First-principles data

Formula  Case  Functional  Remark  Result
Pca2_1 ZrO₂ (100) slab in vacuum (4 cation layers)  c as the polar axis, lateral cell dimensions optimized, areas of the unrelaxed slab, no adsorbates  HSE06 on r2SCAN+rVV10 geometries  this method missed its lab check; the k-mesh can miss a band edge  IE from the bulk valence band edge (higher-E_vac face) 9.08 eV; ionisation energy from the bulk band edge (face with the lower vacuum level) 8.66 eV
(101̄0) slab in vacuum with 6 cation layers cleaved from bulk wurtzite GaN (space group P6_3mc)  2×1 surface unit cell, area 33 Å², HCl adsorbed on both sides, 2 on each  r2SCAN+rVV10  not checked against measurements; sensitive to the arrangement of H; the k-mesh can miss a band edge  mean IE of the two faces 7.09 eV; depth of the conduction band minimum below the vacuum level, averaged over both faces 5.04 eV; calculated band-gap energy (counting any surface states) 2.0 eV
freestanding HfO₂ membrane with (100) faces and 6 cation layers, derived from the antipolar orthorhombic Pbca polymorph  hkl in the 10.0 × 5.2 × 5.0 Å cell setting, 1 HCl/26 Å² adsorbed on each face  HSE06 on r2SCAN+rVV10 geometries  not checked against measurements; sensitive to the arrangement of H; the k-mesh can miss a band edge  mean IE of the two faces 8.86 eV; depth of the conduction band minimum below the vacuum level, averaged over both faces 3.28 eV; calculated band-gap energy (counting any surface states) 5.6 eV
freestanding Hf₀.₅Zr₀.₅O₂ membrane with (201) faces and 7 cation layers, derived from the antipolar orthorhombic Pbca polymorph  orientation given in the axes of a 10.0 × 5.2 × 5.1 Å cell, Hf planes alternating with Zr planes, both faces clean  one-shot HSE06 on r2SCAN+rVV10 orbitals and geometries  this method missed its lab check; the k-mesh can miss a band edge  IE from the bulk valence band edge (higher-E_vac face) 7.21 eV; ionisation energy from the bulk band edge (face with the lower vacuum level) 7.16 eV
free-standing (0001) film of 6 cation layers cut from layered hexagonal (P63/mmc) AlN  orientation given in the axes of a 3.3 × 3.3 × 4.1 Å cell, both faces clean  r2SCAN+rVV10  not checked against measurements; the k-mesh can miss a band edge  mean IE of the two faces 5.59 eV; depth of the conduction band minimum below the vacuum level, averaged over both faces 1.59 eV; calculated band-gap energy (counting any surface states) 4.0 eV
isolated MgO(210) slab of 11 cation planes built from the B1 (Fm-3m) phase  clean surface  HSE06 on r2SCAN+rVV10 geometries  this method missed its lab check; the k-mesh can miss a band edge  IE from the bulk valence band edge (two-face mean) 6.26 eV
a free-standing (100) film of 3 cation layers cut from anatase (I41/amd) TiO2  bare  r2SCAN+rVV10  not checked against measurements; it may have no barrier to the lower form; only metastable; the k-mesh can miss a band edge  mean IE of the two faces 7.26 eV; depth of the conduction band minimum below the vacuum level, averaged over both faces 4.54 eV; calculated band-gap energy (counting any surface states) 2.7 eV
isolated slab with 6 metal-atom layers built from bulk P42/nmc HfO₂ in the (101) orientation  indexed on a 3.6 × 3.6 × 5.2 Å cell, bare, doped with 1 Nb for Hf and 1 N for O per 45 Å² cell, dopants in the middle layers  r2SCAN+rVV10  not checked against measurements; the doped film is only metastable; the k-mesh can miss a band edge  IP (surface with the higher vacuum level) 7.16 eV; ionization potential (IP) at the face with the lower vacuum level 7.12 eV; electron affinity (EA) at the higher-vacuum-level face 3.38 eV; E_EA on the low-vacuum-level side of the slab 3.35 eV; calculated band-gap energy (counting any surface states) 3.8 eV